First-principles data

Task: estimate the hybrid DFT (HSE06) result for F on O's site next to P on Si's site in alpha-quartz SiO2 [P3221] (charge -1, spin 1/2, about C1 symmetry, nucleus: F with 1 Si at 1.69 Å, part of the defect, 2.64 Å from the atom with the most spin) (remark: this charge is never the stable one; in a test radical the isotropic part was over 25% off the all-electron value).
Answer: isotropic part of the fluorine-19 hyperfine coupling 151 MHz and b(¹⁹F) in A∥ = a + 2b 65.8 MHz

Task: estimate the PBEsol on HSE06 geometries result for carbon-site oxygen complexed with fluorine at an interstitial site in 4H-carborundum (4H polytype, charge 0, spin 1/2, on the quasi-cubic site of C, about Cs symmetry, nucleus: F with 2 Si at 1.67 to 1.98 Å, part of the defect, 1.98 Å from the atom with the most spin) (remark: in a test radical the isotropic part was over 25% off the all-electron value).
Answer: isotropic part of the fluorine-19 hyperfine coupling 484 MHz and b(¹⁹F) in A∥ = a + 2b 7.14 MHz

Task: estimate the r2SCAN on HSE06 geometries result for a substitutional carbon dopant complexed with fluorine at an interstitial site in c-elemental silicon (charge 0, spin 1/2, about Cs symmetry, nucleus: F with 2 Si at 1.75 to 1.83 Å, part of the defect, 1.83 Å from the atom with the most spin) (remark: this charge is never the stable one; probably depends on the cell's size; rough, as it's sensitive to the k-mesh; in a test radical the isotropic part was over 25% off the all-electron value).
Answer: isotropic part of the fluorine-19 hyperfine coupling 169 MHz and b(¹⁹F) in A∥ = a + 2b 6.70 MHz

Task: estimate the PBEsol on HSE06 geometries result for F on O's site next to N on O's site in InGaZnO4 [P2/m] (Ga and Zn ordered in rows, charge +1, spin 1/2, on the O site with 2 Ga and 2 Zn at a mean 2.03 Å and the O site with 3 In and 1 Zn at a mean 2.12 Å, about Cs symmetry, nucleus: F with 1 Zn at 2.20 Å and 3 In at 2.29 to 2.30 Å, part of the defect, 2.86 Å from the atom with the most spin) (remark: in a test radical the isotropic part was over 25% off the all-electron value).
Answer: isotropic part of the fluorine-19 hyperfine coupling 8.70 MHz and b(¹⁹F) in A∥ = a + 2b 13.8 MHz

Task: estimate the r2SCAN on HSE06 geometries result for oxygen-site fluorine complexed with oxygen-site fluorine in monoclinic hafnium(IV) oxide [P2₁/c] (charge -1, spin 1/2, on the O site with 3 Hf at a mean 2.08 Å and the O site with 3 Hf at a mean 2.08 Å, about C1 symmetry, nucleus: F with 2 Hf at 2.16 to 2.17 Å, 1 F at 2.28 Å and 2 O at 2.44 to 2.47 Å, part of the defect, 2.96 Å from the atom with the most spin) (remark: in a test radical the isotropic part was over 25% off the all-electron value).
Answer: isotropic part of the fluorine-19 hyperfine coupling 26.8 MHz and b(¹⁹F) in A∥ = a + 2b 6.66 MHz

Task: estimate the PBEsol on HSE06 geometries result for oxygen-site fluorine complexed with a gallium vacancy in monoclinic gallium sesquioxide (charge 0, spin 1, on the Ga site with 4 O at a mean 1.84 Å and the O site with 3 Ga at a mean 1.91 Å, about C1 symmetry, nucleus: F with 2 Ga at 1.95 to 1.97 Å, part of the defect, 6.33 Å from the atom with the most spin) (remark: in a test radical the isotropic part was over 25% off the all-electron value).
Answer: isotropic part of the fluorine-19 hyperfine coupling -0.11 MHz and b(¹⁹F) in A∥ = a + 2b 1.10 MHz